Calculated properties

Ac₂SI₂ in #166
functional: r²SCAN+rVV10
visible light transmittance of a 10 nm film: 65 %

IrRhMg₄Si₂ in #187
functional: DFT (r2SCAN)
visible light transmittance of a 10 nm film: 28 %